Simulation summary

substitutional N on the O site in amorphous Ga-Zn-O (Ga:Zn = 1:1), at an O site originally bonded to Ga at 1.83 Å, Zn at 1.97 Å, Zn at 2.07 Å, Zn at 2.31 Å by HSE06 (relaxed in HSE06) (remark: a learned potential made the glass; not checked against measurements, and a related check on crystals missed; one site in one model) → donor ionization energy (+/0) 1.44 eV, (0/−) thermodynamic transition level below the conduction band edge 1.19 eV, (+/−) thermodynamic transition level above the valence band edge 1.55 eV, (+/0) thermodynamic transition level above the valence band edge 1.43 eV, acceptor ionization energy (0/−) 1.68 eV
α-silicon nitride, zirconium-on-silicon substitution, on the 6c site with 4 N neighbours at a mean 1.74 Å by r²SCAN with HSE06 band edges (remark: a charge may not be stable; a further charge may be stable; the carriers may be the host's own) → q_min (lowest stable charge state) -4 e
amorphous In-Ga-Zn oxide (In:Ga:Zn = 2:1:2), O atom (neighbours Zn at 1.95 Å (which has 4 O), Zn at 1.96 Å (4 O), In at 2.16 Å (6 O), In at 2.51 Å (5 O)), defect-free, quenched sample 3, 1 eV broadening, energy scale calibrated to ZnO's measured peak by r²SCAN with a full core hole (remark: such values missed their lab check; a learned potential made the glass) → O K-edge onset energy (σ = 0.25 Mb) 531.38 eV, centroid energy of the O K-edge absorption spectrum between 528 and 548 eV 538.58 eV, E_peak (O K-edge XAS, peak 1 of 4) 533.3 eV, O K-edge NEXAFS peak energy (2nd peak out of 4) 536.8 eV, hν at O K-edge XAS peak 3 of 4 540.0 eV, O K-edge XANES peak energy (peak 4 of 4) 546.4 eV
vapor-phase ligand metathesis of TiF4 with AlH3 giving TiHF3 and AlH2F by CCSD(T)//ωB97X-D3(BJ) (remark: not checked against measurements; its basis overbinds saddles with such heavy atoms, so the barrier is probably too low) → enthalpy of the singlet transition state for step 2 of 2 relative to the separated reactants at 298 K -71.8 kJ/mol